| Compound | Space group | Theory | Result |
|---|---|---|---|
| TaTiGe | No. 139 | DFT (r2SCAN) | theoretical density 9.803 g/cm³; average nearest-neighbor distance 2.636 angstrom; unit-cell parameter a 3.794 angstrom; length of lattice vector c 14.19 angstrom; Ta-site bond length averaged over the 8 nearest neighbours 2.729 angstrom |
| In2AlTi6N3 | No. 12 | DFT (r2SCAN) | theoretical density 5.817 g/cm³; average nearest-neighbor distance 2.296 angstrom; unit-cell parameter a 5.249 angstrom; lattice constant b 9.093 angstrom; length of lattice vector c 7.222 angstrom; angle β between the conventional lattice vectors a and c 104.0 degrees |
| Nb2Ca4O9 | No. 176 | DFT (r2SCAN) | theoretical density 3.916 g/cm³; average nearest-neighbor distance 2.050 angstrom; unit-cell parameter a 5.654 angstrom; length of lattice vector c 15.02 angstrom; average Ca-site bond length (first coordination sphere) 2.559 angstrom |
| Nb2B | No. 160 | DFT (r2SCAN) | theoretical density 7.639 g/cm³; average nearest-neighbor distance 2.389 angstrom; unit-cell parameter a 3.022 angstrom; length of lattice vector c 32.42 angstrom; average Nb-site bond length (first coordination sphere) 2.825 angstrom |